Simulation summary

Hf2Zr2RuRh3 (P1) by HISS (remark: doubtful: it includes the strain energy of another functional's geometry) → total energy with respect to the Amm2 configuration with 40% unlike-atom pairs 43.27 meV per atom